{"compound": "O3-NaCoO2", "space_group": "R-3m", "method": "DFT (r2SCAN)", "calculated density [g/cm3]": 5.10, "formation energy ΔEcp relative to the most competing phases [meV/atom]": -52, "cohesive energy [eV/atom]": 4.46}
{"compound": "Cd₄P₂IBr", "space_group": "I4̄2m", "method": "r²SCAN+rVV10", "atomic volume [Å³ per atom]": 30.0}
{"compound": "Ca₃LaNi₂Co₂N₄", "space_group": "P4̄", "system": "double counting: fixed, bands: r2scan, kelvin: 600", "method": "r²SCAN+DMFT at 600 K with a fixed double counting, paramagnetic", "Eg (DMFT, paramagnetic) [eV]": 0.0, "largest dynamically screened local magnetic moment along a single axis in the paramagnetic phase (DMFT) [μ_B]": 1.06, "maximum DMFT instantaneous local moment √⟨m_z²⟩ [μ_B]": 1.65}
{"compound": "InF₂", "space_group": "P2/m", "system": "no spin", "method": "r²SCAN+rVV10", "calculated density [g/cm3]": 5.37, "cohesive energy [eV/atom]": 3.98, "measured": "InF2 (phase not stated): density = 6.1 g/cm³"}
{"compound": "Co2B", "space_group": "Fddd", "method": "DFT (r2SCAN)", "calculated density [g/cm3]": 8.28, "formation energy ΔEcp relative to the most competing phases [meV/atom]": 8, "cohesive energy [eV/atom]": 5.40, "DOS at the Fermi level [per eV per atom]": 0.59, "measured": "Co2B (I4/mcm): density = 8100 kg/m³"}
{"compound": "Cr5B4", "space_group": "Cmcm", "method": "DFT (r2SCAN)", "site magnetic moment (max.) [μ_B]": 0.81, "net magnetization [T]": 0.00, "absolute value of the spin polarization at EF [%]": 0.00}
{"compound": "ScMoN₂", "space_group": "R3̄m", "method": "DFT (r2SCAN)", "ΔHf [eV/atom]": -1.24}
{"compound": "CrVO4-type VPO₄", "space_group": "Cmcm", "method": "r²SCAN+U", "magnetic moment per atom [μB per atom]": 0.00}